- hexagonal Cu1 Lu1 Si1 (space group #186): MS0 ΔHf -0.6 eV atom⁻¹
- tetragonal Cr1 Mo1 Ni8 (space group #83): HSE06 ΔHf 0.3 eV atom⁻¹
- Y3NiCu2Al3 (space group P-62m): PBEsol ΔHf -0.5 eV atom⁻¹
- Ti4Zr4Bi3Sb (space group Amm2): PET-OMat-S (machine-learned potential) ΔHf -0.2 eV atom⁻¹
- orthorhombic Ni2 Sn1 Zr2 (space group #65): RPA@r2SCAN ΔHf -0.6 eV atom⁻¹
- trigonal Be1 Hg5 Se2 Te4 (space group #156): MACE-MPA-0 (machine-learned potential) ΔHf -0.2 eV atom⁻¹
- LaCu2Al3 (space group P6/mmm): rMS-RPBEl ΔHf -0.5 eV atom⁻¹
- tetragonal Ag1 Al1 Cd2 S4 (space group #121): PBEsol ΔHf -0.7 eV atom⁻¹